Simulation summary

According to r²SCAN+rVV10 on r²SCAN geometries, one impact of a neutral 15 eV Ar atom on bare a-InGaZnO₄ (incident along the normal, aimed at a point 0.1 Å from the highest In atom, on a line that passes 1.69 Å from O at the top and 0.10 Å from In 1.2 Å below the top, slab at 0 K) (remark: not checked against measurements; one trajectory, not a mean; a learned potential made the glass) has a net energy change of the relaxed slab plus any departed species at rest, relative to the pristine slab and the free projectile of 0.65 eV.
At the PBEsol on r²SCAN geometries level, one impact of a neutral 50 eV Ar atom on clean MgO(100) (incident along the normal, aimed at a point 0.1 Å from the middle of the widest gap between the top atoms, on a line that passes 1.40 Å from O at the top and 1.45 Å from Mg at the top, slab at 0 K) (remark: not checked against measurements; one trajectory, not a mean) shows a ΔE_final of the relaxed Ar-holding slab and everything that left it, at rest, relative to the untouched slab plus free Ar of 7.12 eV.
At the RPBE on r²SCAN geometries level, one impact of a neutral 50 eV Ar atom on amorphous Al₂O₃ with fluorine, reconstructed (incident along the normal, aimed at a point 0.1 Å from the highest atom, which is F, on a line that passes 0.07 Å from F 1.3 Å above the top and 0.98 Å from Al at the top, slab at 0 K) (remark: not checked against measurements; one trajectory, not a mean; a learned potential made the glass) shows a net energy change of the relaxed slab plus any departed species at rest, relative to the pristine slab and the free projectile of 0.84 eV.
At the PBEsol on r²SCAN geometries level, one impact of a neutral 25 eV Ar atom on slab of Si₀.₅Ge₀.₅(100)-(2×1) with one H at each end of every surface dimer (incident along the normal, on a line that passes 0.67 Å from H 1.4 Å above the top and 1.18 Å from Ge at the top, slab at 0 K) (remark: not checked against measurements; a longer run might end differently; one trajectory, not a mean) shows a ΔE_final of the relaxed Ar-holding slab and everything that left it, at rest, relative to the untouched slab plus free Ar of 8.47 eV.
According to DFT-r2SCAN, one impact of a neutral 50 eV Ar atom on bare Ge(100)-p(2×2) surface with asymmetric dimers (incident along the normal, on a line that passes 0.78 Å from Ge 3.0 Å below the top and 1.28 Å from Ge 4.4 Å below the top, slab at 0 K) (remark: not checked against measurements; not converged with the k-mesh; one trajectory, not a mean) has a net energy change of the relaxed slab plus any departed species at rest, relative to the pristine slab and the free projectile of 12.22 eV.
At the RPBE on r²SCAN geometries level, one impact of a neutral 5 eV Cl atom on Si(100)-(2×1) with Cl-saturated dimers (1 Cl on each dimer Si) (incident along the normal, aimed at a point 0.1 Å from the highest Si atom, on a line that passes 0.75 Å from Cl 1.9 Å above the top and 0.10 Å from Si at the top, slab at 0 K) (remark: not checked against measurements; one trajectory, not a mean) shows a ΔE_final of the relaxed Cl-holding slab and everything that left it, at rest, relative to the untouched slab plus free Cl of -0.57 eV.